| crystal | system | functional | remark | N_contacts/A for Hf(film)–Rh(electrode) [per nm²] | length of the shortest contact between hafnium in the film and rhodium in the electrode [angstrom] | average contact length d_avg from hafnium in the film to rhodium in the electrode [angstrom] |
|---|---|---|---|---|---|---|
| slab of Pca2_1 Hf₀.₅Zr₀.₅O₂(111) in contact on both sides with the (111) surface of short-circuited rhodium electrodes | 8 cation planes thick, ordered alloy, fcc Rh strained to fit the film, abrupt single-domain model, polarization counted from cubic fluorite, at the interface that the polarization points away from | r2SCAN+rVV10 | not checked against measurements | 15.5 | 2.94 | 3.39 |